rhombohedral Ti₅Al₂C₂N (R3̄m), neutral N vacancy (VN), 40-atom supercell, elemental reference states; PBEsol; defect formation energy 5.0 eV
Sb3AsS6 (P21/m), sheet, 2 layers; r²SCAN+D3(BJ); conduction band minimum below the vacuum level 4.7 eV
tetragonal MgZn₅O₆ (P4̄m2), neutral O self-interstitial (Oᵢ), 48-atom supercell, elemental reference states; MACE-MPA-0 (machine-learned potential); defect formation energy 1.6 eV
W2MoCrN4 (P-62m); PET-OMat-S (machine-learned potential); E_f -0.4 eV atom⁻¹
orthorhombic Ca₃ScNSb₂ (Immm); HSE06; computed VBM–CBM gap 0.5 eV
rock-salt ZrC (Fm3̄m), Mo substituting for Zr (MoZr), 1 out of 16; r²SCAN; substitutional energy 2.2 eV
orthorhombic ScGe₃ (Cmcm), neutral Ge-on-Sc antisite defect (GeSc), periodic cell with 32 atoms; r²SCAN; average outward displacement of the defect's nearest neighbors 0.014 Å; maximum atomic displacement in the host lattice 0.085 Å
HfNi2Si2 (P4/nmm); r²SCAN; computed VBM–CBM gap 0.0 eV
gamma-Mg₂GeO₄, Ag substituting for Mg (AgMg), 1 out of 16; LDA (remark: doubtful: it includes the strain energy of another functional's geometry); substitutional energy 7.1 eV
HfMoGa6 (P4/mmm), neutral Ga-on-Mo antisite, 32-atom cell, from the pure elements; r²SCAN+SOC; defect formation energy 1.6 eV
post-perovskite MgGeO₃ (Cmcm); HSE06+BSE; n at 589 nm including e–h interaction 1.976 [measured: MgGeO3 (phase not stated): refractive index = 1.755 (at 589 nm, middle principal value)]
cubic Sr₂OsH₆ (Fm3̄m), (110) facet, 8.0 Å thick film; AM05; computed minimum direct band gap 2.041 eV